atomic H adsorbed on θ-TaN(0001), with a full layer of NH in the places of the next N, coverage of 1.12 nm⁻² by r2SCAN+rVV10 (remark: an idealized termination) -> shortest bond from adsorbate H to surface Ta 1.76 Å